{"formula": "Al3 Pd1 Pt2", "sg": "P4/mmm, no. 123", "xc": "hybrid DFT (HSE06)", "K0 [GPa]": 188}
{"formula": "Li1 O4 Rb1 W1", "sg": "I4̄, no. 82", "xc": "DFT (PBEsol)", "K0 [GPa]": 21}
{"formula": "In2CoNiSb2", "sg": "R3m", "xc": "DFT (PBEsol)", "K0 [GPa]": 102}
{"formula": "ordered In₀.₅Ga₀.₅S", "sg": "R3m, no. 160", "xc": "rVV10", "K0 [GPa]": 33}
{"formula": "In2 Sr3 Zn1", "sg": "P4/mmm, no. 123", "xc": "DFT (PBEsol)", "K0 [GPa]": 30}
{"formula": "Ir6 Mo1 V1", "sg": "Fm3̄m, no. 225", "xc": "DFT-LDA", "K0 [GPa]": 377}
{"formula": "Au1 Mg1 Ta2", "sg": "P4/mmm, no. 123", "xc": "DFT (PBEsol)", "K0 [GPa]": 138}
{"formula": "Ag2 Ca1 Ge1", "sg": "R3̄m, no. 166", "xc": "DFT (PBEsol)", "K0 [GPa]": 43}